DFT results

a-InGaZnO4 (cooling rate 270 K/ps), Ga atom (with a share of the trapped electrons; neighbours O at 1.92, 1.93, 1.93 and 1.98 Å; nearest metal Ga at 2.78 Å; 1.87 Å from the defect) at an O vacancy (charge 0; the missing O was bonded to 1 In, 1 Ga and 2 Zn; nearest metals Zn at 1.8 Å, Ga at 1.9 Å, In at 2.0 Å, Zn at 2.5 Å and Zn at 3.7 Å) by r²SCAN (remark: such values missed their lab check; a learned potential made the glass; the sign means little, as η is near 1) → C_Q (e²qQ/h) of ⁷¹Ga 14.3 MHz, EFG tensor asymmetry 0.94